Calculated properties

bare Si(100) in the p(2×2) buckled-dimer reconstruction, O atom (bonded to H and C) of intact adsorbed EtCOOH, areal coverage of 0.85 per square nanometer by HSE06 ΔSCF on r2SCAN+rVV10 geometries (remark: not checked against measurements) -> core-level O 1s binding-energy shift (relative to O bonded to H and C in gaseous EtCOOH) -2.89 eV
reaction Rh(acac)2* + H* → Rh(acac)* + Hacac* on Al/Rh-terminated RhAl(110), Hacac: acetylacetone (enol), acac: acetylacetonate by RPBE//rev-vdW-DF2 (remark: this method puts whole depositions too far uphill) -> reaction energy with each species adsorbed separately -0.04 eV
bare NiAl(110), reaction aniline → NHPh* + H* (by N-H scission), 0.92 nm² cell, gas at 10 Pa by transition-state theory on rev-vdW-DF2//r2SCAN+rVV10 (remark: this method missed its lab check on sticking probabilities) -> activation energy for reaction out of the adsorbed state from the Arrhenius equation at 250 °C 0.84 eV, decadic logarithm of the rate coefficient in s⁻¹ for reaction out of the adsorbed state at 250 °C 5.0, log10(k_rev/s⁻¹) at 250 °C 6.2, log10 of the reactive sticking probability at 250 °C -4.1
amorphous indium zinc oxide with an atomic In:Zn ratio of 1:1, O atom (bonded to 1 In and 3 Zn at 1.98 to 2.11 Å), non-defective cell, melt-quench realization 3 by LAK on r2SCAN geometries (remark: such values missed their lab check; a learned potential made the glass; the sign means little, as η is near 1) -> nuclear quadrupole coupling constant C_Q of ¹⁷O -2.27 MHz
F-43m InAs containing 2.8×10²⁰ cm⁻³ of Be_In defects (1.56% of In sites), periodic dopant array, charge state q = 0, cell fixed to the undoped r2SCAN+rVV10 lattice, no SOC by LAK on r2SCAN geometries (remark: the same calculation in HSE06 missed its lab check) -> theoretical change in Eg on adding as many holes to the undoped host in jellium 0.002 eV, optical bandgap increase of the undoped host with as many holes in a homogeneous neutralizing background 0.242 eV, optical effective mass for the same hole doping modelled by a uniform neutralising background instead of dopants 0.484 m0, bare plasma energy of the undoped host with the same number of holes in jellium 0.890 eV
β-Si3N4 [P63/m], Pt on Si's site, charge +1, spin 1/2, about Cs symmetry, nucleus: Pt with 4 N at 1.84 to 2.00 Å, part of the defect and with the most spin by hybrid DFT (HSE06) -> net spin within the atom's Voronoi cell 0.393 electrons, l = 0 projected spin population in the atom's PAW sphere -0.001 electrons, net p-electron spin within the atom's projector augmented-wave sphere 0.026 electrons, d-projected spin magnetization within the atom's PAW sphere 0.319 electrons
a-HfO2 (6.7 OH/nm²), trimethylamine adsorbed, A = 1.19 nm² per cell by transition-state theory on optB88-vdW//r2SCAN+rVV10 (remark: not checked against measurements; one patch of a glass that a learned potential made) -> Ea(molecular desorption, 250 °C) in the Arrhenius rate law 1.05 eV, log10(k_des/s⁻¹) for molecular desorption at 150 °C 4.7, log10(k_des/s⁻¹) for molecular desorption at 250 °C 7.1, log10(k_des/s⁻¹) for molecular desorption at 350 °C 8.7, log10(k_des/s⁻¹) for molecular desorption at 450 °C 9.8
glassy InGaZnO4, O atom (of a hydroxyl; neighbours Ga at 1.97 Å (which has 5 O), In at 2.15 Å (6 O); H at 0.975 Å; 0.98 Å from the defect) at interstitial H (charge -1; as a hydroxyl; nearest metals Zn at 2.2 Å, Zn at 2.3 Å, Ga at 2.4 Å, In at 2.7 Å and In at 3.0 Å) by LAK ΔSCF on r2SCAN geometries (remark: a learned potential made the glass; it may ionize in a larger cell; metals trap two of the electrons, and in HSE06 such forms are almost never as stable as charge +1; includes a lasting rearrangement of the glass; without the cell's charged background, about 0.2 eV higher per unit of positive charge) -> O 1s core-level shift (CLS) from the mean O binding energy in the pristine film 1.53 eV